B3PW91 run on cubic HgF2 finished: calculated VBM–CBM gap = 3.08 eV
hybrid DFT (HSE06) run on monoclinic CaNi3ZnAl (P2/m, #10) finished: calculated VBM–CBM gap = 0.00 eV
hybrid DFT (HSE06) run on TaNb2N3 (P63mc) finished: calculated VBM–CBM gap = 0.00 eV
DFT (r2SCAN) run on rhombohedral AgAlS2 (R-3m, #166) finished: calculated VBM–CBM gap = 2.14 eV [measured: AgAlS2 (chalcopyrite, I-42d): band gap 3.13 eV]
PBEsol+D3+SOC run on tetragonal Li2CuAsS4 (I-42m, #121) finished: calculated VBM–CBM gap = 1.04 eV
DD-r2SCANH run on Mg2Cd3Se5 (R-3m), +3.6% shear strain between [1-100] and [11-20] finished: calculated VBM–CBM gap = 1.36 eV
hybrid DFT (HSE06) run on hexagonal Y2Cl3I3 (P-6, #174) finished: calculated VBM–CBM gap = 3.32 eV
DFT (PBEsol) run on trigonal InGa5P3Sb3 (P3m1, #156), -1% biaxial strain in the (11-20) plane finished: calculated VBM–CBM gap = 0.00 eV
rev-vdW-DF2 run on rhombohedral Au2In3Sn (R3m, #160) finished: calculated VBM–CBM gap = 0.00 eV
hybrid DFT (HSE06) run on rhombohedral ZnCrF6 (R-3, #148), -1.2% uniaxial strain along [0001] finished: calculated VBM–CBM gap = 3.16 eV
r2SCAN+D3(BJ)-ATM run on orthorhombic Na2SiS3 (Cmc2_1, #36) finished: calculated VBM–CBM gap = 3.50 eV
DFT (r2SCAN) run on cubic ZrNiCuZn (F-43m, #216) finished: calculated VBM–CBM gap = 0.00 eV
HISS+SOC run on orthorhombic LaAuOS (Cmme, #67) finished: calculated VBM–CBM gap = 1.65 eV
TM run on trigonal AlSF (P3m1, #156) finished: calculated VBM–CBM gap = 4.54 eV
DFT (PBEsol) run on tetragonal Al3BN2P2 (P-4m2, #115), at 8 GPa (remark: doubtful: the gap is so narrow that the bands may be crossed or inverted) finished: calculated VBM–CBM gap = 0.10 eV
r2SCAN+D4 run on cubic Al3BN4 (P-43m, #215), at 1.5 GPa finished: calculated VBM–CBM gap = 3.98 eV
hybrid DFT (HSE06) run on MgAs2P2 (P21/c) finished: calculated VBM–CBM gap = 0.77 eV
hybrid DFT (HSE06) run on tetragonal Zn2SeTe (I-42d, #122) finished: calculated VBM–CBM gap = 2.22 eV [measured: ZnSe0.5Te0.5 (alloy, F-43m): band gap 2.12 eV]
hybrid DFT (HSE06) run on BaAuIn2Ge (I4mm) finished: calculated VBM–CBM gap = 0.00 eV
hybrid DFT (HSE06) run on AgPbSeF (P4/nmm), -1% biaxial strain in the (001) plane finished: calculated VBM–CBM gap = 2.01 eV
r2SCAN-L run on cubic V2MoCr (Fm-3m, #225), -0.75% uniaxial strain along [110] finished: calculated VBM–CBM gap = 0.00 eV
DFT (r2SCAN) run on monoclinic KNa2POS3 (Cm, #8) finished: calculated VBM–CBM gap = 3.63 eV
hybrid DFT (HSE06) run on orthorhombic Mg5STe4 (Imm2, #44) finished: calculated VBM–CBM gap = 2.83 eV
DFT (r2SCAN) run on rhombohedral In4AlAs4Sb (R3m, #160) finished: calculated VBM–CBM gap = 0.21 eV
HISS+SOC run on Pd2CuSn2 (P-3m1), on the lattice of Pd2AgSn2 finished: calculated VBM–CBM gap = 0.00 eV
hybrid DFT (HSE06) run on tetragonal Ag2CdO4 (I4_1/a, #88) finished: calculated VBM–CBM gap = 2.15 eV
TASK run on monoclinic Ga5Sb2As3 (Cm, #8) finished: calculated VBM–CBM gap = 0.85 eV [measured: GaAs0.6Sb0.4 (alloy, F-43m): band gap 0.95 eV (298 K, E0 transition; flash-evaporated films and bulk samples, optical measurement)]
hybrid DFT (HSE06) run on hexagonal FeNiP (P-62m, #189) finished: calculated VBM–CBM gap = 0.00 eV
hybrid DFT (HSE06) run on tetragonal LiYSe2 (I4_1/amd, #141), on the lattice of LiYS2 finished: calculated VBM–CBM gap = 2.04 eV
DFT-LDA run on spinel Zr3N4 finished: calculated VBM–CBM gap = 0.46 eV [measured: Zr3N4 (cubic (c-Zr3N4), I-43d): band gap 1.6 eV]
hybrid DFT (HSE06) run on VAgZn2 (P4/mmm), on the lattice of VAgAl2 finished: calculated VBM–CBM gap = 0.00 eV
HISS run on tetragonal Al2Se3 (I4_1md, #109) finished: calculated VBM–CBM gap = 3.93 eV [measured: Al2Se3 (defect wurtzite, P63mc): band gap 3.1 eV (300 K)]